DFT results

r2SCAN+rVV10 run on unsupported 6-cation-layer (001) slab cleaved from ferroelectric o-HfO₂ (Pca21), c-axis polarization, 1×2 cell (52 Å²) containing 1 O vacancy and 2 Lu in place of Hf, the dopants in the outermost cation plane on the P+ side, with 2 OH⁻ adsorbed on P+ and 2 H⁺ on P− (remark: not checked against measurements; includes a lasting rearrangement of the host; sensitive to the arrangement of H; the k-mesh can miss a band edge; 4f levels left out) finished: ionisation energy (polarization's positive face) = 6.64 eV, ionisation energy (polarization's negative face) = 5.65 eV, electron affinity (polarization's positive face) = 2.64 eV, electron affinity (polarization's negative face) = 1.65 eV, theoretical band gap (counting any surface states) = 4.0 eV
r2SCAN molecular dynamics run on adsorbate-free Si₀.₅Ge₀.₅(100) with p(2×2) dimer buckling, recoil ejection of Si from the surface, kick 50° from the outward normal at a random open azimuth to the Si atom, which has 3 Si-Ge bonds to the surface and lies 0.88 Å below the highest atom, 1.22 nm² cell at 0 K, one trajectory after a recoil of 7.029 eV finished: gain in potential energy (at 12.16 fs) = 1.60 eV, gain in potential energy (at 22.95 fs) = 2.24 eV, gain in potential energy (at 34.53 fs) = 3.06 eV, gain in potential energy (at 47.98 fs) = 4.34 eV, gain in potential energy (at 64.67 fs) = 5.18 eV, gain in potential energy (at 87.41 fs) = 5.46 eV
rev-vdW-DF2 on r2SCAN+rVV10 geometries run on Cs single atom on pristine 1T-phase PtSe₂ monolayer, free-standing (remark: not checked against measurements; may not be converged) finished: barrier to pass through the sheet from where it lands = 5.63 eV
rev-vdW-DF2 on r2SCAN+rVV10 geometries run on amorphous SiCN:H with a hydrogen content of 39 at.% (simulation cell Si₃₆N₂₂C₂₈H₅₄), reaction Si-N + CH3OH → Si-OCH3 + H-N of one molecule with one Si-N bond, average of 3 typical bonds (remark: barely checked against measurements; the glass is a bond-switching model; probably about 0.2 eV too low, to judge by coupled cluster on molecules; at some sites the attacked bond doesn't fully break) finished: transition-state energy (relative to the free gas and the empty glass) = 1.79 eV, activation barrier (from the molecule's lowest state beside the bond) = 2.30 eV
rev-vdW-DF2 run on the reaction Ru(acac)2* + H* → Ru(acac)* + Hacac* on Ru(10-11), Hacac: acetylacetone (enol), acac: acetylacetonate (remark: this method missed its lab check; only an estimate, as no saddle converged) finished: activation barrier from the separately adsorbed reactants = 1.92 eV
PBEsol run on amorphous SiO₂ with 4.1 OH/nm², band of the twist of CH2 bonded to C and N (mixed with the rock of CH3 bonded to C; 3 modes per cell) at the reacting site before the step O-H* + O-Hf(NEtMe)3* → (O)2Hf(NEtMe)2* + HNEtMe (earlier: Hf(NEtMe)4 binds at O-H and loses NEtMe as HNEtMe), A_cell = 1.5 nm² (remark: such values missed their lab check in r2SCAN+rVV10; one small patch, and a learned potential made the glass) finished: harmonic wavenumber (intensity-weighted mean) = 1260 cm-1
r2SCAN-D4//ωB97X-D3(BJ) run on the gas-phase dissociative ionization e⁻ + PtCl2 → PtCl + Cl⁺ + 2 e⁻ (remark: not checked against measurements) finished: thermochemical threshold energy at 0 K = 17.17 eV
PBEsol on r2SCAN+rVV10 geometries run on a free-standing (011) film of 12 cation layers cut from polar orthorhombic (Pca21) ZrO2, polar axis c, with 3 H2O taken up on each face and 1 × (H⁺ taken off on the positive face and H⁺ added on the negative face) per 38 Å² cell (remark: not checked against measurements) finished: surface energy (mean of both faces, relative to the crystal and free H2O at 0 K) = -0.2 J/m², energy relative to the bulk monoclinic (P21/c) phase and free H2O at 0 K = 15.3 meV per cation, energy of the crystal that it was cut from relative to the bulk monoclinic (P21/c) phase = 52.3 meV per cation